Simulation summary

When HBrO (P212121) is calculated with r²SCAN+rVV10, the net magnetic moment μ is 0.00 μB/atom.
When IrGeAs (Pmn2_1) is calculated with DFT-r2SCAN, the net magnetic moment μ is 0.00 μB/atom.
When rubidium tantalum oxide (Rb3TaO4) (P-1) is calculated with r²SCAN+rVV10, the net magnetic moment μ is 0.00 μB/atom.
We ran DFT-r2SCAN on the La-Zr-Zn compound LaZrZn2 (P4/mmm) and found that its net magnetic moment μ is 0.00 μB/atom.
When silver tetraiodomercurate (I-4) is calculated with r²SCAN+rVV10, the net magnetic moment μ is 0.00 μB/atom.
We ran r²SCAN+rVV10 on ordered CsI1.5Br0.5 (C2/m) and found that its net magnetic moment μ is 0.00 μB/atom.
When Th2TiOsIr2Al8 (Cmcm) is calculated with DFT-r2SCAN, the net magnetic moment μ is 0.00 μB/atom.
When lithium cadmium oxide (Li5CdO3) (P2/c) is calculated with DFT-HSE06, the net magnetic moment μ is 0.00 μB/atom.
We ran DFT-HSE06 on sodium lithium gold sulfide (NaLi2AuS2) (Ibam) and found that its net magnetic moment μ is 0.00 μB/atom.
When the Na-Sr-Au compound Na3SrAu (P4mm) is calculated with r²SCAN+rVV10, the net magnetic moment μ is 0.00 μB/atom.
We ran r²SCAN+rVV10 on wurtz-stannite Ag2CdSnS4 and found that its net magnetic moment μ is 0.00 μB/atom.
When cesium thorium telluride (CsThTe4) (Cmcm) is calculated with r²SCAN+rVV10, the net magnetic moment μ is 0.03 μB/atom.
We ran DFT-r2SCAN on the Na-Li-Pd compound Na2LiPd3 (R-3m) and found that its net magnetic moment μ is 0.00 μB/atom.
We ran DFT-PBEsol on barium palladium nitride (Ba3PdN) (Cmcm) and found that its net magnetic moment μ is 0.00 μB/atom.
When Y5C2I8 (C2/m) is calculated with r²SCAN+rVV10, the net magnetic moment μ is 0.00 μB/atom.
When cesium cadmium arsenide (Cs2Cd6As5) (Imm2) is calculated with DFT-r2SCAN, the net magnetic moment μ is 0.00 μB/atom.